Simulation summary

1. orthorhombic CaIrLaPt (No. 38): vdW-DF-C09 formation energy from the elements -0.7 eV atom⁻¹